First-principles data

r²SCAN gives BaLa3Cu4O12 in Im-3 a largest atomic moment of 0.42 μB, a magnetisation of 0.00 T, a size of the spin polarisation at Fermi level of 0.0 % and a lead of parallel spins over the best other order of -11 meV per magnetic atom.

r²SCAN+U gives CoCsF4 in P4/mbm a calculated least direct gap of 2.67 eV.

r²SCAN+rVV10 predicts that Zr4Se9S3 in Pm has a density of 5.27 g/cm³, an energy above competing phases of 5 meV/atom and a cohesive energy of 4.90 eV/atom.

r²SCAN+rVV10 gives CrI2 in P63/mcm an energy of formation of -0.38 eV per atom. In experiments on CrI2 (phase not stated), the formation enthalpy is -156 kJ/mol (298 K).

GGA-PBE predicts that Ti9N in C2/m has a volume of 16.1 Å³ per atom.

r²SCAN predicts that AlNaTe2 in P-4m2 has a density of 3.71 g/cm³, an energy above competing phases of 57 meV/atom and a cohesive energy of 3.08 eV/atom.

GGA-PBE predicts that Sc3Ca2Ge2Si2 in P21/c has a largest atomic moment of 0.12 μB, a magnetisation of 0.03 T, a size of the spin polarisation at Fermi level of 5 % and a lead of parallel spins over the best other order of 5 meV per magnetic atom.

r²SCAN predicts that BaRh2PbBi in I4mm has a largest atomic moment of 0.29 μB, a magnetisation of 0.06 T, a size of the spin polarisation at Fermi level of 31 % and a lead of parallel spins over the best other order of 0.0 meV per magnetic atom.

r²SCAN predicts that AlBeNi2 in P4/mmm has a volume of 10.3 Å³ per atom.

r²SCAN predicts that Os2SrB2 in I4/mmm has an energy of formation of -0.30 eV per atom.

GGA-PBEsol gives Fe2V4O13 in P-1 an energy of formation of -2.05 eV per atom.

r²SCAN+U+rVV10 gives ThMnBr6 in R3 (remark: the magnetic order is undecided) a largest atomic moment of 4.56 μB, a magnetisation of 0.00 T and a lead of parallel spins over the best other order of 0.0 meV per magnetic atom.

r²SCAN+U gives TcNiAc2O6 in P4/mmm an energy of formation of -2.73 eV per atom.

r²SCAN predicts that CoCuRbF6 in Cc has a net moment of 0.00 μB per atom.

r²SCAN+rVV10 gives NiCsO2 in Cmcm a density of 4.38 g/cm³ and a cohesive energy of 4.19 eV/atom.

r²SCAN+U+rVV10 gives Fe(OH)3·H2O in Pc an energy of formation of -1.21 eV per atom.